DFT results

| formula | space group | theory | formation energy [eV/atom] |
|---|---|---|---|
| HgAl2O(BO3)2 | R32 | r²SCAN+rVV10 | -2.5 |
| InAlS2 | P21/c | r²SCAN+rVV10 | -0.9 |
| lithium titanyl phosphate | Pnnm | r²SCAN | -2.7 |
| calcium magnesium tungstate | P21/c | r²SCAN+rVV10 | -3.1 |